When CsGeSbBr₆ [P312] (lattice parameters set to CsSnSbBr₆ values) is calculated with GGA-PBEsol (remark: without LO-TO splitting), the highest-frequency Γ mode without LO–TO splitting is 179 cm-1.

We ran GGA-PBEsol on LaLu₂NO₂ [P-3m1] and found that its resistivity ρ at 300 K is 13.1 μΩ cm.

When intermetallic Y₂Ir₂Zn [Immm] is calculated with OFR2, the D(E) averaged from about 0.2 eV below to about 0.2 eV above EF is 0.491 states/eV per atom.

When CuSiP₂ [I-42d] is calculated with GGA-PBEsol, the computed Eg is 0.00 eV.

When intermetallic Sc₃Ti₃W₂Zn₄ [I4/mmm] is calculated with optB88-vdW (remark: doubtful: it includes the strain energy of another functional's geometry), the formation energy from the elements is -0.14 eV per atom.

We ran r2SCAN meta-GGA on the barium yttrium oxide Ba₂Y₂O₅ [Ima2] and found that its cell volume per atom is 18.6 Å^3/atom.

We ran GGA-PBEsol on Hg₆STe₅ [C222] (remark: without LO-TO splitting) and found that its highest-frequency Γ mode without LO–TO splitting is 228 cm-1.

We ran GGA-PBEsol on the chromium aluminum germanide Cr₆AlGe [Pm-3] and found that its wavenumber of the lowest-lying optical phonon at the Brillouin zone centre (negative if imaginary) is 166.6 cm-1.